Calculated properties

When a V_{Y}^0 center (14-fold site) in Y3ScIn4 (P4/mmm, no. 123) (32-atom supercell) is calculated with r2SCAN, the maximum displacement of a host atom from its unrelaxed position is 0.219 Å.